First-principles data

Task: estimate the r2SCAN+rVV10 result for V2CsF6 [Imma].
Answer: atomic volume 15.7 Å^3/atom